DFT results

We ran r2SCAN on V_O defect in the interface region of a-Al₂O₃ on a-InGa₃Zn₂O₈ (5.2 Å into the amorphous Al2O3 from interface 1, at a site bonded to 4 Al) (remark: one site in one model; one charge is only metastable; a lower structure may be missing; the same calculation in HSE06 missed its lab check) and found that its transition level above valence band of amorphous InGa3Zn2O8 (+2/+1) is 2.71 eV and its transition level above valence band of amorphous InGa3Zn2O8 (+2/0) is 2.76 eV.
We ran HSE06 on an O vacancy near the interface of amorphous HfO2 on amorphous InGa3Zn2O8 (3.0 Å into the amorphous HfO2 from interface 2, at a site bonded to 3 Hf) (remark: one site in one model; one charge is only metastable; not converged with the cell's size; a lower structure may be missing; this method missed its lab check) and found that its transition level above valence band of amorphous InGa3Zn2O8 (+2/+1) is 4.09 eV, its transition level below conduction band of amorphous InGa3Zn2O8 (+2/+1) is -1.22 eV, its transition level above valence band of amorphous HfO2 (+2/+1) is 4.00 eV, its transition level below conduction band of amorphous HfO2 (+2/+1) is 1.56 eV, its transition level above valence band of amorphous InGa3Zn2O8 (+2/0) is 3.92 eV and its transition level below conduction band of amorphous InGa3Zn2O8 (+2/0) is -1.06 eV.